With DFT-PBE, we obtain for Al3P2As (P3m1) a B_0 of 77 GPa.
With DFT-PBE, we obtain for L12 MnZn3 (Pm-3m) (on the lattice of VZn3) an electronic density of states near the Fermi level (within about 0.2 eV) of 0.581 states/eV per atom, an average electron speed at the Fermi level of 4.973 10⁵ m/s, a DOS spin polarization near E_F of -31.99 % and a largest local spin magnetic moment μ_spin of 2.928 μB. Experiment gives unstrained MnZn3 (α) an ordered moment of 2.5 μB (for Mn, neutron diffraction).
Calculations on WC-type molybdenum monocarbide with DFT-PBE (remark: without LO-TO splitting) yield a top zone-centre optical mode of 591 cm⁻¹.
Calculations on ordered In0.5Ga0.5Se (P4/mmm) with DFT (r2SCAN) yield a B_0 of 61 GPa.